Lu substituting for W in free-standing monolayer 2H-WS2
functional: DFT-HSE06
remark: the spin is unsure; may be a broken-symmetry spin state; such sites, shapes and spins missed their lab check
net spin moment (charge +1): 0.0 μB

an extra Ir atom in hydrogenated amorphous silicon, with 10% H, charge -1, mean over cells' lowest sites
functional: DFT-r2SCAN
remark: a learned potential made the glass
net spin moment: 0.0 μB

O vacancy with 2 added H atoms near the amorphous HfO2/amorphous SiO2 interface, depth in a-HfO2 = 2.7 Å, relative to interface 1
functional: DFT-HSE06
remark: one site in one model; the passivant doesn't stay bonded at the defect
net spin moment (charge state +4): 0.00 μB

interstitial oxygen near the 4H-SiC(1-100)/SiO2 interface, depth 1.8 Å in 4H-SiC (interface 2), coordination 1C+1Si for q = +2, 3Si for q = -2
functional: DFT-HSE06
remark: one site in one model
net spin moment (charge state +1): 1 μB
length of the O atom's shortest bond, to C (charge state +1): 1.419 Å
intrinsic atomic orbital (IAO) charge of the O atom (charge state +1): -0.65 e
largest Hirshfeld spin of one atom, on C (charge state +1): 0.60 μB

one Cl atom on suspended single-layer 1H-MoS2 with one upper-face S replaced by O, at the top of the permeation barrier
functional: r2SCAN+rVV10
remark: bonds of the sheet break open; new bonds form within the sheet
net spin moment: 1 μB

Sb_Si substituent at a Si dangling-bond site with three N back-bonds near the Si3N4/polar-Al0.25Ga0.75N interfaces, 5.1 Å into amorphous Si3N4 from interface 2 (N face, (000-1), of Al0.25Ga0.75N)
functional: DFT-HSE06
remark: one site in one model
net spin moment (charge state +2): 0.00 μB
length of the Sb atom's shortest bond, to N (charge state +2): 1.985 Å
intrinsic atomic orbital (IAO) charge of the Sb atom (charge state +2): 1.24 e

interstitial O near the interface of Al2O3 on cation-terminated In0.5Ga0.5As(001), 6.0 Å into the In0.5Ga0.5As from interface 2, the lower cation-terminated (001) face of In0.5Ga0.5As against Al2O3, bonded to 1 As + 1 Ga + 1 In at charge +2, bonded to 2 Ga + 2 In at charge -2
functional: DFT-HSE06
remark: one site in one model
net spin moment (charge state 0): 0.00 μB
length of the O atom's shortest bond, to As (charge state 0): 1.751 Å
intrinsic atomic orbital (IAO) charge of the O atom (charge state 0): -0.82 e

interstitial-type H defect near the boundary of non-crystalline Y2O3 on non-crystalline SiO2, 5.6 Å into amorphous Y2O3 from interface 2, bonded to 1 O + 1 Y at charge +1 and to 4 Y at charge -2
functional: DFT-HSE06
remark: one site in one model; its depth differs with its charge
net spin moment (charge state -1): 0.00 μB
length of the H atom's shortest bond, to Y (charge state -1): 2.242 Å
intrinsic atomic orbital (IAO) charge of the H atom (charge state -1): -0.34 e

interstitial H close to the interface of HfO2 on the In-terminated (001) surface of InAs, 4.7 Å into the amorphous HfO2 from interface 2, the lower cation-terminated (001) face of InAs against HfO2, bonded to 1 O at charge +1, bonded to 2 Hf at charge -1
functional: DFT-HSE06
remark: one site in one model
net spin moment (charge state +1): 0.00 μB
length of the H atom's shortest bond, to O (charge state +1): 0.970 Å
intrinsic atomic orbital (IAO) charge of the H atom (charge state +1): 0.40 e

carbon substituting for oxygen together with added hydrogen near the amorphous Al2O3/amorphous InGa3Zn2O8 interface, depth in a-InGa3Zn2O8 = 1.8 Å, relative to interface 1
functional: DFT-HSE06
remark: one site in one model
net spin moment (charge state +2): 1 μB
largest Hirshfeld spin of one atom, on C (charge state +2): 0.44 μB

V_Si near the SiO2/Si0.75Ge0.25(001) interface (Si0.75Ge0.25 pseudomorphic to Si), 5.0 angstroms inside the Si0.75Ge0.25 from interface 1, at a site with 1 Ge and 3 Si bonds
functional: DFT-HSE06
remark: one site in one model
net spin moment (charge state -1): 1 μB
shortest distance across the vacancy, Si-Si (charge state -1): 2.55 Å
largest Hirshfeld spin of one atom, on Si (charge state -1): 0.41 μB

a Si dangling bond (backed by three N) with As in place of the Si near the interface of SiO2 on Si3N4, 6.8 Å into the amorphous Si3N4 from interface 1
functional: DFT-HSE06
remark: one site in one model
net spin moment (charge state +1): 1 μB
length of the As atom's shortest bond, to N (charge state +1): 1.793 Å
intrinsic atomic orbital (IAO) charge of the As atom (charge state +1): 1.27 e
largest Hirshfeld spin of one atom, on As (charge state +1): 0.37 μB

near-interface Ga vacancy, SiO2 on (1-100) GaN, depth 3.4 Å in GaN from interface 2, 4 N nearest neighbours
functional: DFT-HSE06
remark: one site in one model; the defect moves or rebonds away from this site
net spin moment (charge state +3): 0.00 μB
shortest distance across the vacancy, N-N (charge state +3): 1.12 Å

O vacancy with 2 N in place of 2 O beside it near the interface of orthorhombic Hf0.5Zr0.5O2(100) on amorphous SiO2, located 0.3 Å inside the orthorhombic Hf0.5Zr0.5O2 layer from interface 1
functional: DFT-HSE06
remark: one site in one model
net spin moment (charge state +4): 2 μB
largest Hirshfeld spin of one atom, on N (charge state +4): 1.11 μB

near-interface Ga vacancy, HfO2 on (0001) GaN, d = 6.1 Å from interface 1 into GaN, (0001) Ga-face of GaN abutting HfO2, NN: 4 N
functional: DFT-HSE06
remark: one site in one model
net spin moment (charge state -1): 2 μB
shortest distance across the vacancy, N-N (charge state -1): 3.44 Å
largest Hirshfeld spin of one atom, on N (charge state -1): 0.75 μB

O on N's site with added H near the interface of Si3N4 on the polar faces of GaN, 1.4 Å from the Si3N4/Ga-face GaN(0001) interface (interface 1), on the GaN side
functional: DFT-HSE06
remark: one site in one model
net spin moment (charge state +1): 1 μB
largest Hirshfeld spin of one atom, on Ga (charge state +1): 0.30 μB

V_O close to the interface of SiO2 with unstrained Si0.25Ge0.75(001), 5.4 Å from interface 1 in a-SiO2, coordinated by 2 Si
functional: DFT-HSE06
remark: one site in one model
net spin moment (charge state 0): 0.00 μB
shortest distance across the vacancy, Si-Si (charge state 0): 2.51 Å

isolated P atom on unsupported monolayer WS2 (1H phase) with one upper-surface S vacancy, at the top of the permeation barrier
functional: RPBE-D3(0) on r2SCAN+rVV10 geometries
remark: bonds of the sheet break open; new bonds form within the sheet; a lower path may be missing
net spin moment: 1 μB

single F atom on free-standing 1L h-BN with a single B vacancy rimmed by 3 substitutional O atoms, atom at the site where it lands
functional: HSE06-D3(BJ) on r2SCAN+rVV10 geometries
net spin moment: 1 μB
calculated gap between the filled and empty levels at Γ (in a periodic sheet of 71 atoms): 0.59 eV

one O2 molecule on free-standing monolayer 1H-MoS2 with one Mo vacancy, in a dissociated chemisorbed configuration
functional: RPBE-D3(0) on r2SCAN+rVV10 geometries
remark: one such state, which may not be the lowest
net spin moment: 2 μB

interstitial Ge defect in the near-interface region of a HfO2/SiO2/Si0.75Ge0.25(001) stack with the Si0.75Ge0.25 strained to match Si, 7.0 Å into the Si0.75Ge0.25 from interface 4, the lower (001) face of Si0.75Ge0.25 against SiO2, bonded to 2 Ge + 4 Si at charge +2, bonded to 3 Si at charge -2
functional: DFT-HSE06
remark: one site in one model
net spin moment (charge state 0): 0.00 μB
length of the Ge atom's shortest bond, to Si (charge state 0): 2.322 Å
intrinsic atomic orbital (IAO) charge of the Ge atom (charge state 0): -0.03 e

O vacancy with 2 added H atoms near the amorphous Al2O3/amorphous SiO2 interface, depth in a-SiO2 = 1.7 Å, relative to interface 1
functional: DFT-HSE06
remark: one site in one model; the passivant doesn't stay bonded at the defect
net spin moment (charge state +4): 0.00 μB

one O atom on free-standing graphene with a divacancy whose 4 rim atoms each carry one H, at the top of the permeation barrier
functional: r2SCAN+rVV10
net spin moment: 0.00 μB

near-interfacial V_O defect with one S atom added, a-HfO2 on a-InGaZnO4, depth in a-HfO2 = 5.7 Å, relative to interface 1
functional: DFT-HSE06
remark: one site in one model; the passivant doesn't stay bonded at the defect; its depth differs with its charge
net spin moment (charge state +5): 1 μB
length of the S atom's shortest bond, to O (charge state +5): 1.518 Å
intrinsic atomic orbital (IAO) charge of the S atom (charge state +5): 1.23 e
largest Hirshfeld spin of one atom, on S (charge state +5): 0.57 μB